[HSE06] wurtzite aluminum nitride, O_N-Ca_Al pair, charge +1, spin 1/2, about C1 symmetry, nucleus: Al with 4 N at 1.86 to 1.94 Å, 1.94 Å from the atom with the most spin (remark: the isotropic part lacks core polarization): isotropic component of the aluminum-27 hyperfine interaction = -21.8 MHz, ²⁷Al anisotropic hyperfine constant b (A∥ = a + 2b) = 1.04 MHz